| compound | space group | theory | width of the photon-energy range with hyperbolic dispersion [eV] | average imaginary part of the interband relative permittivity (800–2500 nm) |
|---|---|---|---|---|
| hexagonal Ga6Y2Ba | #191 | r²SCAN | 0.00 | 18 |
| Hf8Pd3In | P4/mmm | r²SCAN | 0.00 | 29 |
| Ca6RhGa2 | P-62m | r²SCAN | 0.00 | 37 |
| tetragonal ZrHfSb | #139 | r²SCAN | 0.00 | 30 |
| hexagonal CrTaB4 | #191 | r²SCAN | 0.00 | 47 |
| orthorhombic NiCoMg | #74 | r²SCAN | 0.00 | 41 |
| tetragonal Al4AuPt3La2 | #115 | r²SCAN | 0.00 | 38 |
| rhombohedral AlPd3Mg3 | #166 | r²SCAN | 0.00 | 45 |